Simulation summary

r²SCAN predicts that Mg2InVO6 (space group No. 146) has an a-axis lattice constant of 5.156 Å and a unit-cell edge length c of 13.82 Å.
r²SCAN gives a thin film exposing the (010) face of dicalcium manganate (roughly 14 angstroms thick, using the ordered phase's crystallographic axes, outermost calcium atoms replaced by lead) a CBM depth below vacuum of 3.71 eV.
WC predicts that FePd2Zn (space group No. 123) has a near-Fermi-level density of states (DOS, window half-width ≈ 0.2 eV) of 0.495 states/eV per atom, an average Fermi velocity of 5.026 10⁵ m/s, an electron spin polarization in an energy window around E_F of -52.34 % and a maximum atom-resolved spin moment of 3.075 μB.
optPBE-vdW predicts that the Nb5W2 (100) surface (space group No. 139) (8.0 Å slab) has a near-Fermi-level density of states (DOS, window half-width ≈ 0.2 eV) of 1.028 states/eV per atom.
PET-OMat-S (machine-learned potential) predicts that WNi3Ru (space group No. 8) has an E_form of -0.02 eV per atom.
vdW-DF gives the point defect Ga(Sn) (site 1 of 2) in Sn2PtS3Se3 (space group No. 156) (with 25% gallium) (remark: doubtful) a net spin magnetisation per cell of 0.166 μB and a maximum atom-resolved spin moment of 0.126 μB.
GGA-PBEsol gives the CaIrFeGe2 (100) surface (space group No. 119) (4.1 Å slab) a mean nearest-neighbor separation of 2.510 Å, a distance between the top and bottom atomic planes of the slab of 3.316 Å and a smallest interatomic separation of 2.430 Å.
r2SCAN-L gives BaCd (space group No. 221) a near-Fermi-level density of states (DOS, window half-width ≈ 0.2 eV) of 0.780 states/eV per atom and an average Fermi velocity of 5.843 10⁵ m/s.
HSE gives S substituting for P in YPt3P (space group Pm) (1 in 6) a substitution energy E_sub of 1.46 eV.
GGA-PBEsol predicts that the point defect Vac(Sb)^{×} in Au2GeSb (space group No. 166) (28-site supercell, all Δμ = 0 relative to the elemental phases) (remark: doubtful: the cell's symmetry or starting geometry may have kept it from a lower structure) has a formation energy of 0.97 eV.
r²SCAN predicts that the NbNi4Al5 (110) surface (space group No. 123) (8.1 Å slab) has a WF of 4.63 eV.
HSE06+BSE predicts that strontium yttrium tantalate (space group No. 87) has an electron–hole binding energy of the lowest direct excitonic state of 0.757 eV, an energy of the first bright exciton of 4.929 eV and a refractive index at 589 nm including excitonic effects of 2.147.